First-principles data

Compound & System & Method & Clamped-ion piezoelectric constant e33 [C/m²] & Internal-strain part of the piezoelectric constant e33 [C/m²] & Clamped-ion elastic constant C33 [GPa] \\
\hline
wurtzite AlN with Y on 16.7% of the cation sites, with the dopants filling adjacent basal planes in turn & stress-free, Al40Y8N48 cell, single domain & r2SCAN+rVV10 & -0.52 & 1.84 & 407 \\